First-principles data

With r2SCAN+U+rVV10, we obtain for CuSO4 [P2_1/m] a mean local plus induced spin moment per Cu atom of 1 μB.
With r²SCAN, we obtain for Na4Cr3VO8 [R-3m] a mean local plus induced spin moment per Cr atom of 2.92 μB and a mean local plus induced spin moment per V atom of 1.91 μB.
With r²SCAN, we obtain for L12 Pd3Pt a mean local plus induced spin moment per Pd atom of 0.30 μB and a mean local plus induced spin moment per Pt atom of 0.35 μB.
Calculations on K2MgVBr6 [P2_1/c] with r2SCAN+U+rVV10 yield a mean local plus induced spin moment per V atom of 3 μB.
With r²SCAN, we obtain for GdBiO3 [Cm] a mean local plus induced spin moment per Gd atom of 7 μB.
With r²SCAN, we obtain for CaMo2O4 [Cmcm] a mean local plus induced spin moment per Mo atom of 2.62 μB.
Calculations on Ba3Fe2IrO9 [P-3m1] with r²SCAN yield a mean local plus induced spin moment per Fe atom of 4.63 μB and a mean local plus induced spin moment per Ir atom of 3.04 μB.
With r²SCAN, we obtain for Ca2MnAlO5 [Ima2] a mean local plus induced spin moment per Mn atom of 3.99 μB.
With r²SCAN, we obtain for TaNbFe [Ima2] a mean local plus induced spin moment per Fe atom of 1.3 μB.
Calculations on TmTcF7 [P2_1] with r²SCAN yield a mean local plus induced spin moment per Tc atom of 3 μB.
With r2SCAN+U, we obtain for EuNiGe [P2_1/c] a mean local plus induced spin moment per Eu atom of 7.03 μB.
Calculations on MgMnV(PO4)2F2 [P1] with r2SCAN+U yield a mean local plus induced spin moment per Mn atom of 5 μB and a mean local plus induced spin moment per V atom of 1 μB.
Calculations on CoNb4S8 [P6_3/mmc] with r²SCAN yield a mean local plus induced spin moment per Co atom of 2.17 μB.
With r²SCAN, we obtain for K2RaIrO4 [I-4m2] a mean local plus induced spin moment per Ir atom of 3 μB.
With r²SCAN, we obtain for Ag2MnAuCl6 [P1] a mean local plus induced spin moment per Mn atom of 4 μB.
Calculations on CsYMnCl6 [P312] with r2SCAN+U+rVV10 yield a mean local plus induced spin moment per Mn atom of 5 μB.